## Ca6Te5Se (C2/m)
r²SCAN results
non-SOC r2SCAN band gap: 1.95 eV

## Rb2Ir3NbO12 (C2)
r²SCAN results
magnetization M: 0.00 μB/atom